First-principles data

Crystal	Symmetry	Theory	Volume [Å3/atom]
Hg4SeTe3	Pm	Stillinger-Weber (force field)	32.2